formula	symmetry	case	functional	remark	stress under hydrostatic tension at 9.5% mean linear strain [GPa]	stress under hydrostatic tension at 10% mean linear strain [GPa]	stress under hydrostatic tension at 10.2% mean linear strain [GPa]	stress under hydrostatic tension at 10.5% mean linear strain [GPa]	stress under hydrostatic tension at 11% mean linear strain [GPa]	stress under hydrostatic tension at 12% mean linear strain [GPa]
titanium disilicide	#70	C54 (axis setting b < a < c), under negative hydrostatic pressure	RPBE	past the first instability in r2SCAN	19.5	19.5	19.6	19.6	19.6	19.8